Calculated properties

compound; system; method; remark; log10 of an upper bound on the high-pressure rate constant in s⁻¹ (200 °C); log10 of an upper bound on the high-pressure rate constant in s⁻¹ (300 °C); log10 of an upper bound on the high-pressure rate constant in s⁻¹ (400 °C)
gas-phase reaction BMe2(OSiH3) → BMe2 + OSiH3; -; a collision-limit estimate on r2SCAN-D4//PBE0-D3(BJ); not checked against measurements; -46.1; -34.7; -26.7
the gas-phase reaction [HfF4]2 → 2 HfF4; -; a collision-limit estimate on r2SCAN-D4//PBE0-D3(BJ); not checked against measurements; 6.6; 8.5; 9.9
gas-phase reaction TeHPh → TeH + Ph; -; a collision-limit estimate on ωB97M-V//PBE0-D3(BJ); "not checked against measurements; spin-orbit coupling is treated only roughly"; -11.4; -6.4; -2.9
gas-phase reaction Ti(SiH3)(OMe)3 → Ti(SiH3)(OMe)2 + OMe; -; a collision-limit estimate on ωB97M-V//PBE0-D3(BJ); "not checked against measurements; unsure, as CCSD(T) disagrees"; -25.0; -17.1; -11.6
gas-phase reaction Si(CH2tBu)(OMe)3 → Si(OMe)3 + CH2tBu; -; a collision-limit estimate on ωB97M-V//PBE0-D3(BJ); not checked against measurements; -23.7; -15.9; -10.5
gas-phase reaction Ru(EtCp)2 → Ru(EtCp) + EtCp; -; a collision-limit estimate on PBE0-D3(BJ); not checked against measurements; -40.7; -29.7; -22.0
gas-phase reaction AlCl(OH)2 → Al(OH)2 + Cl; -; a collision-limit estimate on r2SCAN-D4//PBE0-D3(BJ); not checked against measurements; -37.2; -27.8; -21.3
gas-phase reaction TeHF → TeH + F; -; a collision-limit estimate on ωB97M-V//PBE0-D3(BJ); "not checked against measurements; spin-orbit coupling is treated only roughly"; -20.8; -14.4; -9.9
gas-phase reaction As(OH) → As + OH; -; a collision-limit estimate on r2SCAN-D4//PBE0-D3(BJ); not checked against measurements; -19.7; -13.6; -9.3
the gas-phase reaction Zn(acac)2(NH3) → Zn(acac)2 + NH3; acac: acetylacetonato; a collision-limit estimate on r2SCAN-D4//PBE0-D3(BJ); not checked against measurements; 11.9; 12.6; 13.1
the gas-phase reaction AlCl2(OH) → AlCl(OH) + Cl; -; a collision-limit estimate on PBE0-D3(BJ); not checked against measurements; -35.7; -26.5; -20.1
gas-phase reaction PMe2(SMe) → PMe2 + SMe; -; a collision-limit estimate on CCSD(T)//PBE0-D3(BJ); not checked against measurements; -11.9; -6.6; -2.8
gas-phase reaction MoCl4(NMe2) → MoCl3(NMe2) + Cl; -; a collision-limit estimate on PBE0-D3(BJ); not checked against measurements; -8.4; -4.0; -0.9
the gas-phase reaction PdCl2(tmeda) → PdCl2 + tmeda; tmeda: tetramethylethylenediamine; a collision-limit estimate on ωB97M-V//PBE0-D3(BJ); "not checked against measurements; unsure, as CCSD(T) disagrees; spin-orbit coupling is treated only roughly"; -14.8; -8.7; -4.5
gas-phase reaction IrCp(CO)(NCMe) → IrCp(NCMe) + CO; NCMe: acetonitrile; a collision-limit estimate on PBE0-D3(BJ); not checked against measurements; -12.2; -6.8; -3.0
gas-phase reaction Hf(NEt2)(OMe)3 → Hf(NEt2)(OMe)2 + OMe; -; a collision-limit estimate on ωB97M-V//PBE0-D3(BJ); not checked against measurements; -34.6; -25.2; -18.6